Computed values

| Compound | Space group | System | Theory | Remark | Result |
|---|---|---|---|---|---|
| β-lanthanum scandium borate | - | electron carriers | HSE06+SOC | The electrons are so heavy that they may hop rather than move in bands, which the calculation assumes | Seebeck coefficient at 600 K (doping 1e+18 per cm³) -821 μV/K; Seebeck coefficient at 600 K (doping 1e+19 per cm³) -623 μV/K; Seebeck coefficient at 600 K (doping 1e+20 per cm³) -424 μV/K; Seebeck coefficient at 600 K (doping 1e+21 per cm³) -225 μV/K |
| Pb4TiO6 | Cc | holes | HSE06+SOC | - | Seebeck coefficient at 600 K (doping 1e+21 per cm³) 136 μV/K |
| AuInSnSe3 | No. 63 | electron carriers | r²SCAN+SOC | The undoped crystal's own electrons and holes change the coefficient by 10 μV/K or more up to 10¹⁹ per cm³ at 600 K and up to 10¹⁹ at 900 K, and the second set's often at heavier doping and lower temperature too. Those values hang on the gap, and on giving electrons and holes the same relaxation time. r2SCAN usually makes a gap too narrow. HSE06 gives these bands a gap of 0.63 eV | Seebeck coefficient at 600 K (doping 1e+21 per cm³) -74 μV/K |
| Ca4GeSi | No. 166 | p-type carriers | HSE06+SOC | - | Seebeck coefficient at 600 K (doping 1e+18 per cm³) 874 μV/K; Seebeck coefficient at 600 K (doping 1e+19 per cm³) 694 μV/K; Seebeck coefficient at 600 K (doping 1e+20 per cm³) 496 μV/K; Seebeck coefficient at 600 K (doping 1e+21 per cm³) 298 μV/K |
| Bi3InSn2Se8 | C2/m | holes | r²SCAN+SOC | The undoped crystal's own electrons and holes change the coefficient by 10 μV/K or more up to 10²⁰ per cm³ at 300 K, up to 10²⁰ at 600 K and up to 10²¹ at 900 K, and the second set's often at heavier doping and lower temperature too. Those values, of which some even have their sign reversed, hang on the gap, and on giving electrons and holes the same relaxation time. r2SCAN usually makes a gap too narrow. HSE06 gives these bands a gap of 0.08 eV | Seebeck coefficient at 600 K (doping 1e+18 per cm³) -54 μV/K; Seebeck coefficient at 600 K (doping 1e+19 per cm³) -42 μV/K |
| Ru4Al3B2 | No. 123 | p-type carriers | HSE06+SOC | - | Seebeck coefficient at 600 K (doping 1e+18 per cm³) 1 μV/K; Seebeck coefficient at 600 K (doping 1e+19 per cm³) 1 μV/K; Seebeck coefficient at 600 K (doping 1e+20 per cm³) 1 μV/K; Seebeck coefficient at 600 K (doping 1e+21 per cm³) 2 μV/K |
| FeTa2S6 | No. 8 | p-type carriers | HSE06+SOC | - | Seebeck coefficient at 600 K (doping 1e+18 per cm³) 709 μV/K; Seebeck coefficient at 600 K (doping 1e+19 per cm³) 511 μV/K; Seebeck coefficient at 600 K (doping 1e+20 per cm³) 313 μV/K; Seebeck coefficient at 600 K (doping 1e+21 per cm³) 132 μV/K |
| BaSrGe | No. 62 | p-type carriers | r²SCAN+SOC | The undoped crystal's own electrons and holes change the coefficient by 10 μV/K or more up to 10¹⁸ per cm³ at 300 K, up to 10¹⁹ at 600 K and up to 10²⁰ at 900 K, and the second set's often at heavier doping and lower temperature too. Those values, of which some even have their sign reversed, hang on the gap, and on giving electrons and holes the same relaxation time. r2SCAN usually makes a gap too narrow. HSE06 gives these bands a gap of 0.36 eV | Seebeck coefficient at 600 K (doping 1e+21 per cm³) 67 μV/K |